Simulation summary

the gas-phase addition VOCl3 + SiH2Cl2 → V(SiH2ClO)Cl4 / PBE0-D3(BJ)//ωB97X-D3(BJ) (remark: not checked against measurements) / ΔH‡ (298 K, singlet path, vs. separated reactants): 107.2 kJ mol⁻¹
ligand-exchange pathway from Ta(CH3)3Cl2 + GeH4 to TaH(CH3)3Cl + GeH3Cl in the gas phase / r2SCAN-D4//ωB97X-D3(BJ) (remark: not checked against measurements) / ΔH‡ (298 K, singlet path, vs. separated reactants): 129.2 kJ mol⁻¹
the gas-phase protolysis Hf(N(CH3)2)3Cp + CH3OH → Hf(N(CH3)2)3(CH3O) + CpH / r2SCAN-D4//ωB97X-D3(BJ) (remark: the same calculation in ωB97M-V missed its lab check on activation energies; part of the path wasn't followed, so the barrier may be higher) / ΔH‡ (298 K, singlet path, vs. separated reactants): 29.7 kJ mol⁻¹
the gas-phase protolysis Si(CH3)3(N(CH3)2) + PH3 → CH3Si(CH3)2PH2 + HN(CH3)2 / PBE0-D3(BJ)//ωB97X-D3(BJ) (remark: the same calculation in ωB97M-V missed its lab check on activation energies) / ΔH‡ (298 K, singlet path, vs. separated reactants): 128.5 kJ mol⁻¹
gas-phase abstraction Si(CH3)3(N(CH3)2) + NH2 → Si(CH3)3(N(CH2)(CH3)) + NH3 / PW6B95-D3(BJ)//ωB97X-D3(BJ) (remark: the same calculation in ωB97M-V missed its lab check on activation energies) / activation enthalpy ΔH‡ at 298 K for the doublet pathway from isolated reactants: -3.1 kJ mol⁻¹
ligand-exchange pathway from SiH3I + AlH3 to SiH4 + AlH2I in the gas phase / PBE0-D3(BJ)//ωB97X-D3(BJ) (remark: not checked against measurements) / ΔH‡ (298 K, singlet path, vs. separated reactants): -8.4 kJ mol⁻¹
gas-phase reaction SiH2(NEt2)2 + HF → SiH2F(NEt2) + HNEt2 / r2SCAN-D4//PBE0-D3(BJ) (remark: not checked against measurements; the reactants first form a complex; the barrier from the reactants' complex may be much higher) / enthalpy of activation at 298 K (one step, relative to separated reactants): -12.6 kJ mol⁻¹
gas-phase OA reaction Rh(hfac)(CO)2 + CH4 ⟶ RhH(hfac)(CH3)(CO)2, hfac: hexafluoroacetylacetonate / ωB97M-V//ωB97X-D3(BJ) (remark: this method missed its lab check on activation energies) / ΔH‡ (298 K, singlet path, vs. separated reactants): 154.6 kJ mol⁻¹
gas-phase ligand exchange Pt(CH3)2(cod) + SiH3N(CH3)2 → Pt(N(CH3)2)(CH3)(cod) + SiH3CH3, cod: 1,5-cyclooctadiene / PW6B95-D3(BJ)//ωB97X-D3(BJ) (remark: not checked against measurements) / ΔH‡ (298 K, singlet path, vs. separated reactants): 144.0 kJ mol⁻¹
gas-phase formation of NbCl3I2 and HCl from NbCl4I and HI by protonolysis / r2SCAN-D4//ωB97X-D3(BJ) (remark: the same calculation in ωB97M-V missed its lab check on activation energies) / ΔH‡ (298 K, singlet path, vs. separated reactants): 15.9 kJ mol⁻¹
oxidative addition reaction Pt(CH2CHCH2)2 + H2O → PtH(CH2CHCH2)2(OH) in the gas phase / PBE0-D3(BJ)//ωB97X-D3(BJ) (remark: the same calculation in ωB97M-V missed its lab check on activation energies; part of the path wasn't followed, so the barrier may be higher) / ΔH‡ (298 K, singlet path, vs. separated reactants): 192.5 kJ mol⁻¹
ligand-exchange pathway from RuH(O)F3 + BH3 to RuH2(O)F2 + BH2F in the gas phase / ωB97M-V//ωB97X-D3(BJ) (remark: not checked against measurements; a species has a lower, rearranged form) / ΔH‡ (298 K, singlet path, vs. separated reactants): -13.0 kJ mol⁻¹